Calculations on a neutral Y vacancy (site 1 of 2) in Y2Ga2AlInN6 (P1) (36-atom cell, from the pure elements) with PET-OMat-S (machine-learned potential) yield a defect formation energy of 8.5 eV.
With vdW-DF, we obtain for a thin film exposing the (001) face of iridium (thickness ≈ 10 Å, Co substituted for the outermost Ir) a work function of 3.9 eV.
With DFT (PBE), we obtain for a neutral O interstitial in θ-alumina (#12) (simulation box of 60 atoms) a largest shift of a host atom of 0.329 Å.
Calculations on Sn2ZnO3 (P21/m) with PBE+D3 yield a hole mass (harmonic mean over directions) of 0.834 m_e.
Calculations on the orthorhombic Ni2GaAs(100) surface (#31) (6.9 Å thick) with PET-OMat-S (machine-learned potential) yield a surface energy of 1.2 J/m2.
With DFT (PBE), we obtain for beta-MgPd3 (Pm-3m) (remark: doubtful) a density of states within about 0.4 eV of the Fermi level of 0.816 states/eV per atom.
Calculations on the trigonal Cd2Hg2S3Se(11-20) surface (#156) (6.4 Å thick) with DFT (PBE) yield a surface energy of 0.2 J/m2.
With DFT (PBE), we obtain for cubic Ba3SrO4 (#221) a hole mass (harmonic mean over directions) of 0.979 m_e and a highest zone-centre vibration of the computed cell of 230.6 cm⁻¹.
With DFT (r2SCAN), we obtain for a free-standing 2D crystal of rhombohedral MgGeBr6 (#146) (1 monolayer) (remark: doubtful: it includes the strain energy of another functional's geometry) an energy of formation of -1.1 eV/atom.
With DFT (PBE), we obtain for the (001) surface of Sn2GeSi (C2/m) (22.5 Å film, hydrogen-capped) an ionization energy of 4.3 eV.
Calculations on 2H delafossite copper aluminum oxide with DFT (PBEsol) yield a calculated smallest direct gap of 2.436 eV.
With WC, we obtain for hexagonal AgAl (#187) a density of states within about 0.2 eV of the Fermi level of 0.240 states/eV per atom and a mean Fermi velocity of 9.946 10⁵ m/s.
Calculations on the (100) surface of Cu3Al (Pmmn) (8.5 Å film) with DFT (PBE) yield a surface energy of 1.3 J/m2.
With PBE+D3(BJ), we obtain for O1-nickel dioxide a lattice constant a of 2.818 Å, a density of 4.986 g/cm³, a mean distance to the nearest neighbour of 1.881 Å and a mean spacing of the layers of 4.391 Å.
Calculations on a free-standing 2D crystal of orthorhombic Mo2SSe3 (#31) (N = 2 layers) with PET-MAD-S 1.6+D3(BJ) (machine-learned potential) yield a cleavage energy of 0.4 J/m2.
Calculations on orthorhombic silver nitrite (#44) with HSE06@PBE yield a calculated smallest direct gap of 3.292 eV.
With DFT (PBEsol), we obtain for monoclinic NaSbTeSe (#10) an energy of formation of -0.5 eV/atom.
With DFT (PBE), we obtain for a Ni substitutional on Co in Heusler MnCo2Ge (12.5% Ni substitution) a density of states within about 0.4 eV of the Fermi level of 0.448 states/eV per atom, a net spin moment of the cell of 20.49 μB and a largest spin moment on one atom of 3.156 μB.
Calculations on the C54-titanium disilicide(001) surface (6.4 Å thick) with PBE+rVV10L yield a work function of 3.9 eV. Experiment gives TiSi2 (Fddd) a work function of 3.95 eV.
With PBE+D3(BJ), we obtain for a free-standing 2D crystal of orthorhombic MnFeSeTe (#25) (N = 3 layers) a cleavage energy of 0.6 J/m2.
Calculations on Cl substituting for S in Ga2SeS (P-6m2) (1 in 8) with vdW-DF-cx (remark: doubtful: it includes the strain energy of another functional's geometry) yield a substitution energy of 0.9 eV.
Calculations on hexagonal Ni2SSe (#187) with PET-OMat-S (machine-learned potential) (remark: without LO-TO splitting) yield a top optical phonon of 224 cm-1.
With r2SCAN+D3(BJ), we obtain for a neutral vacant Sb site (3-fold site) in rhombohedral Sb2STe2 (#160) (simulation box of 35 atoms) a calculated widest gap near the Fermi level of 0.673 eV and a calculated gap between filled and empty levels of 0.000 eV.
With DFT (PBE), we obtain for the rhombohedral Al2NP(11-20) surface (#160) (8.6 Å thick) an ionization energy of 5.1 eV.